Simulation summary

| Crystal | Symmetry | System | Functional | Remark | Result | lab value |
|---|---|---|---|---|---|---|
| Ga5AlN6 | P31m | - | PBEsol+D3(BJ) | doubtful: it includes the strain energy of another functional's geometry | formation energy -0.74 eV/atom | - |
| rhombohedral PbBrI | R3m | 2D form, 1 layer | HSE06@PBE | - | calculated band gap 3.49 eV | - |
| Pd | - | (001) surface plane, 5.8 Å film | EAM (force field) | - | surface energy 1.36 J/m2 | Pd (fcc, Fm-3m): mean surface energy 2.1 J/m² |
| trigonal Zn2CdSSe2 | P3m1 | (11-20) surface plane, 8.1 Å film | PBEsol+D3 | - | electron affinity 3.72 eV | - |
| trigonal Ta2N | P-31m | - | PBE | - | lattice constant a 5.314 Å; lattice constant c 4.957 Å; density 15.45 g/cm³; mean distance to the nearest neighbour 2.156 Å; mean distance from N to its 6 nearest neighbours 2.165 Å | a = 5.255, c = 4.919 Å (trigonal); Ta2N (hexagonal): density 15.8 g/cm³ |
| rutile (TiO2) | - | (100) surface plane, 4.6 Å film | PET-OMat-S (machine-learned potential) | - | surface energy 0.55 J/m2 | TiO2 (rutile, P42/mnm): mean surface energy 2.2 J/m² (surface enthalpy) |
| rhombohedral NiMnTe2 | R-3m | (11-20) surface plane, 5.7 Å film | PBEsol | - | net magnetic moment 0.88 μB/atom | - |
| tetragonal Rh2CuSe4 | I41/amd | neutral Rh-on-Se antisite defect (Rh_Se), 28-atom cell, from the pure elements | PBEsol | - | formation energy 3.24 eV | - |